Calculated properties

We ran r2SCAN meta-GGA on LuHfHO₃ in P2₁, No. 4 and found that its E_f is -3.11 eV/atom.

When NaGeIrO₄ in P4₁22, No. 91 is calculated with r2SCAN meta-GGA, the E_f is -1.48 eV/atom.

When Li₂AlCrO₄ in R-3m, No. 166 is calculated with r²SCAN+U, the mass density is 3.90 g cm⁻³ and the decomposition energy ΔEd (compound minus competing phases) is 7 meV/atom.

When CuCd(OH)₄ in P2₁, No. 4 is calculated with r²SCAN+rVV10, the site magnetic moment (max.) is 0.70 μ_B, the magnetic polarization J is 0.00 T and the energy gain of the FM state over the most stable alternative spin configuration is -5 meV per magnetic atom.